DFT results

formula; symmetry; method; plasma frequency [eV]; rms Fermi velocity [×10⁵ m/s]; resistivity times mean free path [×10⁻¹⁶ Ω m²]; lowest plasma frequency [eV]; highest plasma frequency [eV]; resistivity times mean free path along best axis [×10⁻¹⁶ Ω m²]
Pd₆Ba₂GeTe; #12; r²SCAN; 2.57; 4.21; 33.6; 2.32; 2.85; 27.8
titanium sesquisulfide; #11; r²SCAN; 0.81; 1.44; 118; 0.70; 0.93; 95.0
ZrNbP; Pnma; r²SCAN; 3.23; 3.89; 19.8; 2.90; 3.38; 17.9
Ga₂ZnAg₄Ca; #166; r²SCAN; 6.18; 9.30; 12.3; 4.81; 6.77; 10.5
NdRuSi3; I4mm; r²SCAN; 4.41; 6.16; 16.8; 4.00; 5.12; 12.3
Sn₂Ag₉Sr; #166; r²SCAN; 4.10; 6.85; 21.5; 3.90; 4.48; 18.0
Ni₅Ca; #191; r²SCAN; 4.37; 3.38; 10.6; 4.20; 4.68; 8.78
Al₂Co₂Y; #139; r²SCAN; 0.69; 1.37; 161; 0.31; 0.81; 118